At the r2SCAN meta-GGA level, the (101) surface of MgHf4Zr5 [P4/mmm] (9.3 Å film) shows a theoretical energy band gap of 0.00 eV.
At the LAK level, Cu4YLaSi4 [Cmmm] shows a theoretical energy band gap of 0.00 eV.
At the HSE12s level, Al8SiCN4S2 [Amm2] shows a theoretical energy band gap of 0.00 eV.
According to HSEsol, a VTiO4(110) slab [C222_1] (9.2 Å film) has a theoretical energy band gap of 1.67 eV.
At the r²SCAN+rVV10 level, Al2Ni3Co3Nb4 [Pm] shows a theoretical energy band gap of 0.00 eV.
According to HSE06 hybrid DFT, an In5AgMg4(110) slab [P4/mmm] (6.8 Å film) has a theoretical energy band gap of 0.00 eV.
At the HSE06 hybrid DFT level, ordered Ta0.5Nb0.5W2Mo5 [P4/mmm] shows a theoretical energy band gap of 0.00 eV.
At the HSE06 hybrid DFT level, Ca2ZrPbO6 [R3] shows a theoretical energy band gap of 4.14 eV.
According to DFT-LDA, SnPbSe2 [R-3m] has a theoretical energy band gap of 0.00 eV.
According to HSE06 hybrid DFT, Sn6B3O9Br2Cl [R3] has a theoretical energy band gap of 3.47 eV.
According to HSE06 hybrid DFT, ordered Cs0.5Rb0.5AgS0.5Se0.5 [Pm] has a theoretical energy band gap of 2.64 eV.
According to sX-LDA, VTaCs2Cl12 [P2/m] has a theoretical energy band gap of 2.08 eV.
According to DFT (PBEsol), the (010) surface of Au3Sb2 [Ibam] (11.3 Å film) has a theoretical energy band gap of 0.00 eV.
According to HSE06 hybrid DFT, a CoCu2Sr2O2S2(100) slab [I4/mmm] (7.6 Å film) (remark: doubtful) has a theoretical energy band gap of 1.13 eV.
According to HSE06 hybrid DFT, YbFe4Ge2 [P42/mnm] has a theoretical energy band gap of 0.00 eV.
According to HSE06+D3, SnHf2S4Se2 [Cm] has a theoretical energy band gap of 1.45 eV.
According to HSE06 hybrid DFT, a thin (100)-oriented layer of Mg2BaGe2 (about 9 Å thick, with Al for the outermost Mg) has a theoretical energy band gap of 0.00 eV.
At the DD-r²SCANH level, HgBe3Te3S [R3m] shows a theoretical energy band gap of 1.85 eV.
At the vdW-DF2 level, a thin (100)-oriented layer of Sn2Al2Ba3 (about 11 Å thick) shows a theoretical energy band gap of 0.00 eV.
According to HSE06 hybrid DFT, an Al5Ni(11-20) slab [P-3m1] (5.6 Å film) has a theoretical energy band gap of 0.00 eV.
According to DFT (PBEsol), a NiSeS(001) slab [P2_13] (5.7 Å film) (remark: doubtful: so small a gap may close between the k-points) has a theoretical energy band gap of 0.03 eV.
At the r2SCAN meta-GGA level, a Tl2GeF6(11-20) slab [P-3m1] (11.6 Å film) shows a theoretical energy band gap of 5.28 eV.
According to HSE06 hybrid DFT, a RuTiO3(001) slab [P2_1/m] (13.4 Å film) has a theoretical energy band gap of 2.03 eV.
At the HSE06 hybrid DFT level, an AuBa3(110) slab [Cmcm] (4.2 Å film) shows a theoretical energy band gap of 0.00 eV.